Computed values

Calculations on the elementary step SiI3CH2CHCH2* → CH2CHCH2* + SiI3* on CoSi(100) with mixed Co/Si termination with harmonic transition-state theory on rev-vdW-DF2 (remark: this method missed its lab check on barriers; a lower path, on which other bonds change too, may exist) yield a log10(k_1/s⁻¹), forward step, T = 200 °C of 2.7, a log10(k_1/s⁻¹), forward step, T = 300 °C of 4.7, a log10(k_1/s⁻¹), forward step, T = 400 °C of 6.0, a log10 of the reverse reaction rate per site in s⁻¹ at unit coverages and 300 °C of -6.9 and a log10 γ at 300 °C, γ = reaction probability per gas-surface collision of 0.0.

With harmonic transition-state theory on optB88-vdW//rev-vdW-DF2, we obtain for the transfer of one H atom from adsorbed Cp to the Si-terminated Mo3Si(110) surface to leave adsorbed cyclo[CCHCHCHCH] (remark: the same calculation in rev-vdW-DF2 missed its lab check on barriers) a log10(k_1/s⁻¹), forward step, T = 200 °C of 3.2, a log10(k_1/s⁻¹), forward step, T = 300 °C of 4.8, a log10(k_1/s⁻¹), forward step, T = 400 °C of 6.0 and a log10 of the reverse reaction rate per site in s⁻¹ at unit coverages and 300 °C of 5.4.

Calculations on HCOOH* → HCOO* + H* on EtCp-precovered Ru(0001) (1.3 EtCp/nm²) (surface cell area 1.59 nm²) with harmonic transition-state theory on optB88-vdW//rev-vdW-DF2 (remark: the same calculation in rev-vdW-DF2 missed its lab check on clean surfaces' barriers) yield a log10(k_1/s⁻¹), forward step, T = 200 °C of 12.5, a log10(k_1/s⁻¹), forward step, T = 300 °C of 12.6, a log10(k_1/s⁻¹), forward step, T = 400 °C of 12.7 and a log10 of the reverse reaction rate per site in s⁻¹ at unit coverages and 300 °C of 2.3.

Calculations on cyclo[CH2CHCHCHCHCH]* → C6H6* + H* on Co(0001) with harmonic transition-state theory on optB88-vdW//rev-vdW-DF2 (remark: the same calculation in rev-vdW-DF2 missed its lab check on barriers) yield a log10(k_1/s⁻¹), forward step, T = 200 °C of 9.3, a log10(k_1/s⁻¹), forward step, T = 300 °C of 10.0, a log10(k_1/s⁻¹), forward step, T = 400 °C of 10.5 and a log10 of the reverse reaction rate per site in s⁻¹ at unit coverages and 300 °C of 3.6.